Computed values

We ran r2SCAN+rVV10 on an unsupported (211) nanosheet comprising 5 cationic layers of antipolar Pbca-ZrO2 (reference cell for hkl: 10.1 × 5.3 × 5.1 Å, adsorbate loading per face: 8 H2O per 91 Å²) (remark: not checked against measurements) and found that its surface relaxation of the metal-layer spacing d_1,2 compared with the bulk crystal (first layer outermost, mean of both surfaces) is -0.2 % and its surface relaxation of the metal-layer spacing d_2,3 compared with the bulk crystal (first layer outermost, mean of both surfaces) is 0.1 %.